| crystal | space group | theory | remark | energy of mixing from Na2MgC2O6 and Li2MgC2O6 in the R-3 structure [meV/atom] |
|---|---|---|---|---|
| NaLiMgC2O6 | R3, no. 146 | r2SCAN | doubtful: it includes the strain energy of another functional's geometry | 9.356 |